the reaction RuOF* → RuF* + O* on Ru(0001) precovered with 3.9 O per nm², 1.02 nm² cell by rev-vdW-DF2 -> d_TS(Ru-O), breaking bond 2.33 Å, ν_imag of the transition state (magnitude, slab frozen) 225 1/cm, q_Bader(ads) at the TS -0.78 e, E_ZPE(TS) − E_ZPE(IS) -0.02 eV